{"formula": "B interstitial solute at the Sigma 3 (112) symmetric tilt grain boundary with [11̄0] tilt axis in CsCl-type NiAl", "case": "one solute atom per 0.80 nm²", "xc": "RPBE", "remark": "not checked against measurements", "ground-state-site segregation energy from an interstitial site in bulk NiAl (negative if energetically favourable) [eV]": -1.60}
{"formula": "interstitial N segregated to the NiAl(110)/α-quartz SiO₂(0001) interface with O termination of the SiO₂", "case": "one solute atom per 1.74 nm², matched at 15:8 surface cells, rotated by 30°, SiO2 strained by 2.9% and 0.8%", "xc": "RPBE", "remark": "not checked against measurements; an idealized interface, with no sites tried inside the SiO2; the partner has distorted", "ground-state-site segregation energy from an interstitial site in bulk NiAl (negative if energetically favourable) [eV]": -2.41}
{"formula": "interstitial N at the metastable form of the coincidence interface of NiAl(110) with N-terminated wurtzite AlN(000-1)", "case": "one solute atom per 0.93 nm², matched at 8:11 surface cells, rotated by 12.4°, AlN strained by 3.7% and -2.7%", "xc": "DFT-r2SCAN", "remark": "not checked against measurements; an idealized interface, with no sites tried inside the AlN; the clean interface may be only metastable", "ground-state-site segregation energy from an interstitial site in bulk NiAl (negative if energetically favourable) [eV]": -1.72}
{"formula": "interstitial H at the coincidence interface of NiAl(110) with two sheets of graphene", "case": "one solute atom per 1.04 nm², matched at 9:20 surface cells, rotated by 30°, graphene strained by 0.8% and -1.2%", "xc": "RPBE+D4", "remark": "not checked against measurements; an idealized interface, with no sites tried inside the graphene", "ground-state-site segregation energy from an interstitial site in bulk NiAl (negative if energetically favourable) [eV]": -1.06}
{"formula": "interstitial N at the coincidence interface of NiAl(110) with Ta-terminated WC-type TaN(0001)", "case": "one solute atom per 1.51 nm², matched at 13:20 surface cells, rotated by 16.1°, TaN strained by 1.5% and -0.6%", "xc": "RPBE", "remark": "not checked against measurements; an idealized interface, with no sites tried inside the TaN", "ground-state-site segregation energy from an interstitial site in bulk NiAl (negative if energetically favourable) [eV]": -2.65}
{"formula": "interstitial H at the coincidence interface of NiAl(110) with bcc Ta(110)", "case": "most stable interstitial site, one solute atom per 0.70 nm², matched at 2:3 surface cells, rotated by 0°, Ta strained by 0.1% and 0.1%", "xc": "DFT-r2SCAN", "remark": "not checked against measurements; an idealized interface, with no sites tried inside the Ta", "energy of the segregated solute minus that of the solute at an interstitial site in bulk NiAl [eV]": -1.10}